DFT results

IrB (iridium monoboride) in P63/mmc | SOGGA | volume: 10 Å³ per atom